Simulation summary

With r2SCAN+SOC, we obtain for MnFeRu2 in P4/mmm a magnetic anisotropy constant K of 0.94 MJ/m³ and a magneto-crystalline anisotropy energy E_MCA of 0.16 meV per magnetic atom.
Calculations on orthorhombic Mn(HF2)2 in Fddd with r2SCAN+SOC yield a magnetic anisotropy constant K of 0.062 MJ/m³ and a magneto-crystalline anisotropy energy E_MCA of 0.025 meV per magnetic atom.